First-principles data

Formula; Space group; Functional; Result
Ga4AlPAs4; #8; SevenNet-l3i5+D3(BJ) (machine-learned potential); formation energy -0.36 eV per atom
indium carbide InC6; #191; PET-OMat-S (machine-learned potential); "G_VRH 59.89 GPa; VRH Young's modulus 148.4 GPa; elastic tensor component C11 474.7 GPa; elastic tensor component C12 89.69 GPa; elastic tensor component C13 -33.11 GPa; elastic tensor component C33 112.4 GPa"